Calculated properties

ordered Ca0.75Sr0.25 in Pm-3m
functional: DFT (r2SCAN)
remark: doubtful
electronic density of states near the Fermi level (within about 0.2 eV): 1.291 states/eV per atom
average electron speed at the Fermi level: 3.867 10⁵ m/s

VNbTaC2 in R3m, +2.25% [0001] uniaxial strain
functional: DFT (LDA)
electronic density of states near the Fermi level (within about 0.2 eV): 0.427 states/eV per atom

SnGeSi4 in P3m1
functional: hybrid DFT (HSE06)
calculated direct gap Eg,dir: 0.937 eV

ZrGeO4 in Cmmm
functional: DFT (PBEsol)
static relative permittivity: 24.4

GeWO5 in I4mm
functional: DFT (PBEsol)
calculated band gap: 1.85 eV

TiHfMn2O6 in R3, under biaxial strain of -0.5% in the (0001) plane
functional: DFT (LDA)
lattice constant a: 5.101 angstrom
lattice constant c: 14.03 angstrom
ρ: 6.812 g/cc
mean nearest-neighbour distance: 1.966 angstrom
min. O–1NN distance: 1.913 angstrom
maximum first-shell O–neighbour separation r_max: 2.206 angstrom

NaCl-type LaP, +2.4% biaxial strain parallel to (001), zero out-of-plane strain
functional: PET-OMat-S (machine-learned potential)
remark: without LO-TO splitting
highest optical phonon frequency at Γ: 157 1/cm

InAg2 in P63/mmc
functional: AM05
atomic volume: 18.5 Å³ per atom

ordered In0.5Ga0.5Se in I222, under biaxial strain of +3.6% in the (001) plane
functional: DFT (r2SCAN)
energy difference ΔE with respect to the unstrained lattice: 12.46 meV atom⁻¹
direction-averaged in-plane stress σip (positive for tension): 2.074 GPa

SrLi4Se2I2 in P4/mmm
functional: DFT (PBEsol)
lattice constant a: 4.686 angstrom
lattice constant c: 11.26 angstrom
ρ: 3.541 g/cc
mean nearest-neighbour distance: 2.679 angstrom
min. Se–1NN distance: 2.473 angstrom
maximum first-shell Se–neighbour separation r_max: 2.473 angstrom

Mg2CdO3 in P-3m1, on the lattice of Mg2ZnO3
functional: DFT (LDA)
hole effective mass (harmonic mean over directions): 1.411 m₀

MnCuSbO4 in Pnma
functional: PBE+U
net magnetization: 0.74 μ_B/atom

tetragonal BiOI in P4/nmm
functional: GW (G0W0 from PBE)
calculated band gap: 2.46 eV
expt.: band gap 1.89 eV

CdI2, ultrathin sheet, strained +0.75% along both in-plane axes
functional: WC
remark: without LO-TO splitting
highest optical phonon frequency at Γ: 154 1/cm

ZnTe in F-43m
functional: PW91
calculated band gap: 1.09 eV
expt.: band gap 2.26 eV (cubic, 300 K)

HfGeZr2S8 in C222
functional: DFT (PBEsol)
calculated band gap: 0.47 eV

MoTaN2 in P-3m1
functional: DFT (PBEsol)
remark: doubtful: it includes the strain energy of another functional's geometry
E_form: -0.88 eV/atom

GaAlN2 in Cm
functional: MACE-MPA-0+D3(BJ) (machine-learned potential)
E_form: -1.09 eV/atom

Mo2W2ZrHf in Imm2
functional: vdW-DF-C09
remark: without LO-TO splitting
highest optical phonon frequency at Γ: 325 1/cm

ZrSiC2 in P3m1, +3% uniaxial strain along [1-100], other dimensions held
functional: HSE06@PBE
calculated band gap: 1.45 eV

ordered Cd0.5Zn0.5S in P3m1, ordered, space group P3m1, 50% unlike pairs
functional: DFT (PBEsol)
lattice constant a: 3.937 angstrom
lattice constant c: 13.06 angstrom
ρ: 4.582 g/cc
mean nearest-neighbour distance: 2.373 angstrom

ReTe2 in Pnma
functional: r²SCAN+D3(BJ)
electronic density of states near the Fermi level (within about 0.4 eV): 0.515 states/eV per atom

WNb in Cmmm
functional: DFT (PBEsol)
electronic density of states near the Fermi level (within about 0.2 eV): 0.614 states/eV per atom
average electron speed at the Fermi level: 7.615 10⁵ m/s

GeBiSbS4 in R3m
functional: DFT (LDA)
remark: without LO-TO splitting
highest optical phonon frequency at Γ: 284 1/cm